Simulation summary

At the r²SCAN level, the (100) surface of Ir2TaO6 (space group P42/mnm) shows an electron work function of 5.94 eV.

At the r²SCAN level, the (001) surface of LaScGe (space group I4/mmm) shows an electron work function of 2.27 eV.

At the r²SCAN level, the (112) surface of Fe3Ga2 (space group I4/mmm) shows an electron work function of 4.55 eV.

At the r²SCAN level, a (011̄2) slab of TiNbO₃ (space group No. 148) shows an electron work function of 3.15 eV.

According to r²SCAN, a (010) slab of Zn₃TaN₄ (space group No. 31) has an electron work function of 5.52 eV.

At the r²SCAN level, a (110) slab of Hf₂MnIr (space group No. 225) (non-spin-polarized) shows an electron work function of 4.43 eV.

According to r²SCAN, a (122̄) slab of MnFeCo (space group No. 11) has an electron work function of 3.69 eV.

According to r²SCAN, a (111) slab of Nb₆CuTe (space group No. 200) has an electron work function of 3.62 eV.